Task: estimate the r2SCAN result for RuAgCu2 (P3m1) (remark: doubtful).
Answer: E_f 0.28 eV per atom

Task: estimate the HISS result for the CoNiCu2(11-20) surface (R3m) (d_slab = 7.4 Å) (remark: doubtful).
Answer: E_vac − EF 4.22 eV

Q: What does r2SCAN+SOC give for the TaW2Mo(010) surface (Imm2) (d_slab = 11.2 Å)?
A: The surface energy γ is 3.24 J m-2.

Q: What does rSCAN give for MgHg2Zn3Te6 (Cm) (remark: doubtful: it includes the strain energy of another functional's geometry)?
A: The E_f is -0.50 eV per atom.